When intermetallic TiRhPdAg (space group Pmmm, #47) (keeping the ZrRhPdAg lattice) is calculated with HSE12 (remark: without LO-TO splitting), the ω_max(Γ) is 209 cm⁻¹.